Simulation summary

Q: What does DD-RSH-CAM give for a W interstitial (W_i) in orthorhombic germanium selenide (remark: this charge state isn't settled)?
A: The dNN(W–Ge) at q = +3 is 2.55 Å, the dNN(W–Se) at q = +2 is 2.49 Å, the dNN(W–Ge) at q = +1 is 2.52 Å and the dNN(W–Se) at q = -3 is 2.51 Å.